Calculated properties

- Au3 Pd4 Sc1 [I4/mmm, no. 139], (100) surface, film thickness 4.1 Å: SevenNet-0 (machine-learned potential) E_surf 1.27 J/m2
- As2 Au1 Cs3 K2, (11-20) surface slab, roughly 9 angstroms thick, using the ordered phase's crystallographic axes: DFT (PBEsol) VBM depth below vacuum 2.31 eV
- Ga1 Zn1 Zr4 [P4/mcc, no. 124], neutral Zr-site vacancy, 24-atom supercell, elemental reference states: HSE06 hybrid DFT (remark: doubtful: it includes the strain energy of another functional's geometry) ΔE_f 3.23 eV
- Au2 Pt3, (0001) surface slab, ≈12-Å-thick layer, film plane {111} in the underlying cubic frame, outermost Pt exchanged for Pd: HSEsol (remark: doubtful) WF 5.40 eV
- Cl1 O4 Sb3 [P2/c, no. 13], neutral Sb-site vacancy (3-fold site), 32-atom supercell: DD-RSH-CAM (remark: doubtful) calculated max. energy gap near E_F 2.049 eV
- rubidium lanthanum tungstate [C2/m, no. 12], Cl at the O position (site 4 of 5), site fraction 1/16: HSE06 hybrid DFT (remark: doubtful: two programs disagree under PBEsol) largest atomic spin magnetic moment 0.394 Bohr magnetons
- Ge1 Ni1 Pt5 Si2 [Amm2, no. 38], (010) surface, film thickness 11.5 Å: r2SCAN meta-GGA WF 5.15 eV
- B2 Ir3 Y1 [P6/mmm, no. 191], S at the B position, site fraction 1/12: r2SCAN meta-GGA energy of substitution 1.39 eV